Within HSE06, oxygen vacancy (V_O) in the vicinity of the HfO2/GaN(0001) interface (3.0 Å deep in a-HfO2 on Ga-face GaN (0001), interface 1, 3 Hf neighbours) (remark: one site in one model; one charge is only metastable; the glass itself may hold the carrier; includes a wider rearrangement of the stack; the defect moves or rebonds away from this site; this method missed its lab check; includes rebonding) is found to have an ε_vert(0→+1) − E_VBM(GaN) of 1.91 eV and a configuration-coordinate difference ΔQ between the +1 and 0 charge states of 19.0 amu^½ Å.

a Si dangling bond (backed by three N) near the interface of Si3N4 on GaN(1-100) (5.0 Å into the amorphous Si3N4 from interface 2) was studied in HSE06 (remark: one site in one model; one charge is only metastable; this method missed its lab check; includes rebonding), where its ε_vert(0→+1) − E_VBM(GaN) equals 1.98 eV, its Franck-Condon relaxation energy in charge state +1 after the vertical transition from 0 equals 1.61 eV and its configuration-coordinate difference ΔQ between the +1 and 0 charge states equals 7.3 amu^½ Å.

an O interstitial defect near the SiO2–GaN(1-100) interface (in a-SiO2, 0.7 Å from interface 1, bonded to 2 Ga + 1 Si for q = +2 and 1 Ga + 1 Si for q = -2) was studied in HSE06 (remark: one site in one model; includes a wider rearrangement of the stack; the defect moves or rebonds away from this site; this method missed its lab check; includes rebonding), where its ε_vert(+1→0) − E_VBM(GaN) equals 2.96 eV, its Franck-Condon relaxation energy in charge state 0 after the vertical transition from +1 equals 1.94 eV and its configuration-coordinate difference ΔQ between the +1 and 0 charge states equals 18.7 amu^½ Å.